DFT results

formula & symmetry & case & method & remark & transition level above valence band (+1/0) [eV] & transition level below conduction band (+1/0) [eV] \\
\hline
θ-Al2O3 & C2/m, No. 12 & oxygen vacancy (V_O), at the O site with 3 Al neighbors (average distance 1.79 Å), spin moment 1 μB in the +1 charge state and 0 μB in the 0 charge state, with the +1 charge state in a metastable structure & HISS & one charge is never the lowest (negative U); this method missed its lab check & 3.48 & 4.36 \\